DFT results

r2SCAN+rVV10 run on Cs1 O1 Pa1 S2 (P21/m, no. 11) finished: mean atomic volume = 29.4 A^3/atom
r²SCAN run on Fe1 Ir2 Ru1 (I4/mmm, no. 139) finished: mean atomic volume = 13.6 A^3/atom
r²SCAN run on P3 Pd7 Sc1 Sr2 (I-4m2, no. 119) finished: absolute value of eQV_zz/h at the scandium nucleus = 3.10 MHz, highest NQR transition frequency for Sc = 0.664 MHz
r2SCAN+rVV10 run on Cu1 I3 Zn1 (P-1, no. 2) finished: absolute value of eQV_zz/h at the zinc nucleus = 11.2 MHz, highest NQR transition frequency for Zn = 3.35 MHz
r²SCAN run on green phase BaTm2CuO5 finished: elastic constant C44 = 64.5 GPa, elastic constant C55 = 102 GPa, elastic constant C66 = 59.4 GPa
r²SCAN run on Ir1 Pt5 Rh6 (Immm, no. 71) finished: mean Bader effective charge Q_B of Rh = 0.17 e, mean Bader effective charge Q_B of Ir = 0.00 e, mean Bader effective charge Q_B of Pt = -0.21 e
r²SCAN run on NiAs-type CuSn finished: average Bader volume of Cu = 14.7 Å^3, average Bader volume of Sn = 22.5 Å^3
r²SCAN run on Au1 Ca2 (Pnma, no. 62) finished: formation energy per atom = -0.64 eV atom⁻¹